First-principles data

| compound | space group | case | method | remark | result |
|---|---|---|---|---|---|
| As1 Te1 Ti1 | #71 | - | DFT-PBEsol | - | formation energy from the elements -0.76 eV atom⁻¹ |
| Tl2Ni3S4 | Fmmm | - | r2SCAN+rVV10 | - | theoretical Eg 0.53 eV |
| Li2 Mn1 O4 Sn1 | #119 | (100) surface | PET-MAD, on structures that it relaxed and DFT didn't | on (100), N nearest to Mn, H to Sn | activation energy for dissociative chemisorption of NH3(g) (ML potential energies and geometries) 0.82 eV; ΔE‡(NH3* dissociation, MLIP//MLIP) 2.16 eV; MLIP transition-state energy for NH3 dissociation on MLIP-relaxed structures 0.82 eV |
| Au3 Ba8 O16 Sr2 W1 | #115 | - | DFT-r2SCAN | - | volume 17.5 A^3/atom |
| NiAs-type titanium monoarsenide | - | - | DFT-r2SCAN | - | {0001} Wulff area fraction 0.0 % |
| zirconium orthogermanate | #88 | (001) surface | the study of adsorption in HSE06+D4 (starting from r2SCAN's structures) | - | energy of adsorption of H2O from the D4-corrected HSE06 hybrid functional -0.99 eV; energy of adsorption of NH3 from the D4-corrected HSE06 hybrid functional -1.12 eV; HSE06+D4 adsorption energy difference (H2O minus NH3) 0.13 eV |
| Mg1 Se3 Zn2 | #9 | - | r2SCANh | - | total magnetic moment per atom 0.00 μB per atom |
| cerium(III) carbodiimide | #12 | - | r2SCAN+rVV10 | - | formation energy from the elements -0.90 eV atom⁻¹ |
| K2SrTh2Mo6O24 | P-1 | Sb on Th's site | r2SCAN, against HSE06's band edges | - | donor level below the CBM 2.13 eV; acceptor ionization energy ΔEA from the valence band edge 1.89 eV; depth of the deepest CTL from the closest band edge 1.89 eV |
| Fe2 P2 Rb1 | #139 | K in an interstitial position | DFT-r2SCAN | may include the filling of a band | K binding energy (one added atom) -1.47 eV; voltage on addition of one K atom -1.47 V |
| Ag5 Pt1 | #189 | (0001) surface | RPBE | - | H adsorption energy (RPBE) -0.22 eV |
| Mn1 Ni5 | #65 | (131) surface | PET-MAD, on structures that it relaxed and DFT didn't | on (131), next to Mn and Ni | ΔE‡(CO* dissociation, MLIP//MLIP) 2.12 eV; MLIP transition-state energy for CO dissociation on MLIP-relaxed structures -0.27 eV; MLIP energy of adjacent coadsorbed CO fragments (MLIP-relaxed structures) -2.08 eV |
| P1 Sn3 Zr5 | #193 | (11-22) surface | DFT-r2SCAN | - | surface energy σ 1.50 J m-2 |
| Tl2ZrTe3 | P21/m | (001) surface | r2SCAN+rVV10 | - | valence band maximum below the vacuum level 4.02 eV |
| Cd11 Hf1 Te16 Zn4 | #121 | - | r2SCAN+rVV10 | the magnetic order is undecided | largest local moment 0.85 μB; volume magnetization μ0M 0.02 T; abs((N_↑ − N_↓)/(N_↑ + N_↓)) at EF 83 %; ferromagnetic stabilization energy relative to the lowest competing magnetic order 0.0 meV per magnetic atom |
| Ba1 Cu1 Fe1 O5 Y1 | #99 | (101) surface | DFT-r2SCAN | - | surface energy σ 1.07 J m-2 |
| wurtzstannite copper zinc silicon selenide | - | neutral Se monovacancy | DFT-HSE06 | - | change in net spin moment caused by a single vacancy 0.00 μB |
| In2 Mg7 | #12 | - | DFT-r2SCAN | - | ρ_calc 3.31 g/cm3; decomposition energy (negative if stable) 18 meV per atom; crystal binding energy relative to isolated atoms 1.95 eV atom⁻¹; electronic density of states at the Fermi level N(EF) 0.38 per eV per atom |
| C1 Sb32 Sn16 Zn15 | #81 | - | HSEsol | - | theoretical Eg 0.00 eV |
| Cu1 Pd3 Sc4 | #123 | (104) surface | DFT-r2SCAN | - | workfunction 3.56 eV |
| Co8 Ni3 | #12 | - | DFT-r2SCAN | - | B0 219 GPa |
| strontium orthovanadate | #166 | - | G0W0 from r2SCAN (with r2SCAN's spin-orbit coupling added) | - | minimum vertical band gap from one-shot GW with spin-orbit coupling 6.33 eV; theoretical minimum direct gap minus fundamental gap from G0W0 with spin-orbit coupling 0.18 eV |
| Zn2GaPN4 | I-4 | Cr on Ga's site | the study of a defect (r2SCAN, against HSE06's band edges) | - | defect formation energy E_f (EF at midgap, most favorable chemical potentials) 1.12 eV; ΔHf of the defect at EF = E_VBM + Eg/2 on its energetically preferred site, in its most favorable growth limit 1.12 eV |
| La4WSi5O18 | P1 | - | DFT-r2SCAN | - | shear modulus 23 GPa; Young's modulus (Y) 63 GPa |